Simulation summary

We ran PBE0-D3(BJ)//ωB97X-D3(BJ) on the gas-phase proton-transfer reaction VCl$_{4}$ + N$_{2}$H$_{4}$ → V(NH$_{2}$NH)Cl$_{3}$ + HCl (remark: the same calculation in ωB97M-V missed its lab check on activation energies; the saddle lies below the separated products) and found that its Δ‡H at 298 K (doublet PES, referenced to separated reactants) is -34.0 kJ mol⁻¹.